Computed values

amorphous Al2O3 with 7.2 OH per nm², reaction [C4H10N]* + MoO2Cl2 → Cl* + [C4H10N]MoO2Cl* at a full inhibitor layer of butylamine (bound by BuNH2 + OH* → C4H10N* + H2O; 3.6 per nm²), less one molecule per cell,, 1.11 nm² cell | r2SCAN+rVV10 (remark: an unconfirmed saddle; one patch of a glass that a learned potential made; other bonds change too; the slab has a lower form) | Bader charge of the reacting Al atom at the transition state 2.58 e | Bader charge of the reacting N atom at the transition state -1.20 e | Bader charge of the reacting Mo atom at the transition state 2.49 e | Bader charge of the reacting Cl atom at the transition state -0.59 e